DFT results

Q: What does rVV10 give for Fe1 Mg1 Pt2 (space group P4/mmm) (+1% biaxial strain in the (001) plane, other dimensions held)?
A: The lowest ω_opt(Γ) (< 0 if imaginary) is 73.83 cm^-1.

Task: estimate the HSE06 result for C3 In2 (space group C2/m).
Answer: lowest ω_opt(Γ) (< 0 if imaginary) -96.05 cm^-1

Q: What does GFN1-xTB (tight binding) give for As1 B4 N1 P2 (space group Pmm2)?
A: The lowest ω_opt(Γ) (< 0 if imaginary) is 148.4 cm^-1.

Task: estimate the HSEsol result for In2 Lu1 Zr3 (space group P-3m1).
Answer: lowest ω_opt(Γ) (< 0 if imaginary) 73.91 cm^-1

Task: estimate the HSE06 result for YAg2 (space group I4/mmm).
Answer: lowest ω_opt(Γ) (< 0 if imaginary) 101.9 cm^-1

Task: estimate the MACE-MPA-0 (machine-learned potential) result for As1 K2 Na1 (space group F-43m).
Answer: lowest ω_opt(Γ) (< 0 if imaginary) 82.94 cm^-1

Q: What does PBEsol give for Mo3 Rh1 (space group Fm-3m)?
A: The lowest ω_opt(Γ) (< 0 if imaginary) is -115.0 cm^-1.

Q: What does MACE-MPA-0 (machine-learned potential) give for La2Ni3Ge (space group P-6m2) (+1% biaxial strain in the (0001) plane, other dimensions held)?
A: The lowest ω_opt(Γ) (< 0 if imaginary) is 68.79 cm^-1.

Q: What does PBEsol give for Mg2HfIn (space group P4/mmm)?
A: The lowest ω_opt(Γ) (< 0 if imaginary) is 115.0 cm^-1, the ab-plane electron-phonon resistivity at 300 K is 14.09 micro-ohm cm, the phonon contribution to the c-axis resistivity at 300 K is 15.47 micro-ohm cm, the λ is 0.187 and the electronic MFP λe (T = 300 K) is 13.28 nm.

Task: estimate the optPBE-vdW result for Hf2TaIr (space group P4/mmm).
Answer: lowest ω_opt(Γ) (< 0 if imaginary) 99.30 cm^-1

Q: What does r²SCAN give for Ca1 F6 Pb1 (space group Fm-3m) (at 4 GPa)?
A: The lowest ω_opt(Γ) (< 0 if imaginary) is -81.56 cm^-1, the ε∞ (isotropic average) is 1.996, the direction-averaged n(0) is 1.413 and the optical anisotropy Δn (ne − no) is 0.000.

Task: estimate the HSE06+D3(BJ) result for ZrS3 (space group P21/m) (+3% uniaxial strain along [010], other dimensions held).
Answer: lowest ω_opt(Γ) (< 0 if imaginary) 83.21 cm^-1

Q: What does PET-OMat-S (machine-learned potential) give for Al1 Pd2 Ta1 (space group P4/mmm)?
A: The lowest ω_opt(Γ) (< 0 if imaginary) is 103.3 cm^-1.

Task: estimate the rVV10 result for Bi3 Ga1 Se6 (space group R3m).
Answer: lowest ω_opt(Γ) (< 0 if imaginary) -27.95 cm^-1

Q: What does PET-OMat-S (machine-learned potential) give for Au1 Ba1 Ga2 Zn1 (space group Imm2)?
A: The lowest ω_opt(Γ) (< 0 if imaginary) is 59.64 cm^-1.

Task: estimate the PBEsol result for Nb1 O5 V1 (space group Pmn2_1) (+1.6% biaxial strain in the (001) plane).
Answer: lowest ω_opt(Γ) (< 0 if imaginary) -47.95 cm^-1, ε∞ (isotropic average) 5.475 and direction-averaged n(0) 2.340